Calculated properties

- NiCu8 [I4/mmm]: DFT-PBEsol elastic stiffness coefficient c33 222.7 GPa, elastic stiffness coefficient c44 104.9 GPa, ν (Hill average) 0.331, polycrystalline P-wave velocity 5.325 km s⁻¹, transverse acoustic velocity vT in polycrystalline form 2.678 km s⁻¹, Debye temperature ΘD from the average sound velocity 399.9 K
- Nb4InC2Bi [#187]: DFT-PBEsol elastic stiffness coefficient c33 230.6 GPa, elastic stiffness coefficient c44 77.37 GPa, ν (Hill average) 0.310, polycrystalline P-wave velocity 5.295 km s⁻¹, transverse acoustic velocity vT in polycrystalline form 2.780 km s⁻¹, Debye temperature ΘD from the average sound velocity 367.9 K
- YZn2Ga [P63/mmc]: DFT-PBEsol elastic stiffness coefficient c33 113.9 GPa, elastic stiffness coefficient c44 57.24 GPa, ν (Hill average) 0.274, polycrystalline P-wave velocity 4.563 km s⁻¹, transverse acoustic velocity vT in polycrystalline form 2.547 km s⁻¹, Debye temperature ΘD from the average sound velocity 322.0 K
- Nb4VIr5 [P4/mmm]: DFT-PBEsol elastic stiffness coefficient c33 452.6 GPa, elastic stiffness coefficient c44 150.7 GPa, ν (Hill average) 0.315, polycrystalline P-wave velocity 5.412 km s⁻¹, transverse acoustic velocity vT in polycrystalline form 2.814 km s⁻¹, Debye temperature ΘD from the average sound velocity 379.1 K
- RuIr2Si2 [#164]: DFT-PBEsol elastic stiffness coefficient c33 325.4 GPa, elastic stiffness coefficient c44 126.6 GPa, ν (Hill average) 0.315, polycrystalline P-wave velocity 5.555 km s⁻¹, transverse acoustic velocity vT in polycrystalline form 2.889 km s⁻¹, Debye temperature ΘD from the average sound velocity 400.5 K
- RhPt4 [#87]: DFT-PBEsol elastic stiffness coefficient c33 386.4 GPa, elastic stiffness coefficient c44 107.3 GPa, ν (Hill average) 0.359, polycrystalline P-wave velocity 4.546 km s⁻¹, transverse acoustic velocity vT in polycrystalline form 2.131 km s⁻¹, Debye temperature ΘD from the average sound velocity 291.5 K
- Zr4RhGa [#97]: DFT-PBEsol elastic stiffness coefficient c33 180.8 GPa, elastic stiffness coefficient c44 45.53 GPa, ν (Hill average) 0.370, polycrystalline P-wave velocity 4.824 km s⁻¹, transverse acoustic velocity vT in polycrystalline form 2.191 km s⁻¹, Debye temperature ΘD from the average sound velocity 274.1 K
- HfMoCN [#157]: hybrid DFT (HSE06) elastic stiffness coefficient c33 558.4 GPa, elastic stiffness coefficient c44 132.4 GPa, ν (Hill average) 0.301
- Na3LiB4C4 [P-6m2]: hybrid DFT (HSE06) elastic stiffness coefficient c33 224.7 GPa, elastic stiffness coefficient c44 43.53 GPa, max. Γ phonon freq. (computed cell) 1131 cm^-1, ν (Hill average) 0.194
- PtAg5 [#189]: DFT-PBEsol elastic stiffness coefficient c33 226.4 GPa, elastic stiffness coefficient c44 33.34 GPa, ν (Hill average) 0.367, polycrystalline P-wave velocity 3.942 km s⁻¹, transverse acoustic velocity vT in polycrystalline form 1.804 km s⁻¹, Debye temperature ΘD from the average sound velocity 238.6 K
- Na2ThF6 [P-31m]: DFT-PBEsol elastic stiffness coefficient c33 59.72 GPa, elastic stiffness coefficient c44 33.32 GPa, ν (Hill average) 0.297, polycrystalline P-wave velocity 3.736 km s⁻¹, transverse acoustic velocity vT in polycrystalline form 2.006 km s⁻¹, Debye temperature ΘD from the average sound velocity 266.1 K
- CaNi4Ga6 [#187]: DFT-PBEsol elastic stiffness coefficient c33 193.9 GPa, elastic stiffness coefficient c44 52.57 GPa, max. Γ phonon freq. (computed cell) 246.8 cm^-1, ν (Hill average) 0.319, polycrystalline P-wave velocity 5.042 km s⁻¹, transverse acoustic velocity vT in polycrystalline form 2.600 km s⁻¹
- HfNiGe2 [P4/nmm]: DFT (r2SCAN) elastic stiffness coefficient c33 194.1 GPa, elastic stiffness coefficient c44 95.84 GPa, ν (Hill average) 0.267, polycrystalline P-wave velocity 4.844 km s⁻¹, transverse acoustic velocity vT in polycrystalline form 2.732 km s⁻¹, Debye temperature ΘD from the average sound velocity 360.7 K
- Hf6VCN6 [I4/mmm]: DFT-PBEsol elastic stiffness coefficient c33 530.1 GPa, elastic stiffness coefficient c44 128.2 GPa, ν (Hill average) 0.247
- Sc2SiO5 [#141]: DFT-PBEsol elastic stiffness coefficient c33 218.9 GPa, elastic stiffness coefficient c44 93.62 GPa, ν (Hill average) 0.275, polycrystalline P-wave velocity 9.430 km s⁻¹, transverse acoustic velocity vT in polycrystalline form 5.254 km s⁻¹, Debye temperature ΘD from the average sound velocity 753.7 K
- SrMgO2 [#152]: DFT (r2SCAN) elastic stiffness coefficient c33 147.7 GPa, elastic stiffness coefficient c44 40.46 GPa, ν (Hill average) 0.306, polycrystalline P-wave velocity 6.223 km s⁻¹, transverse acoustic velocity vT in polycrystalline form 3.289 km s⁻¹, Debye temperature ΘD from the average sound velocity 440.9 K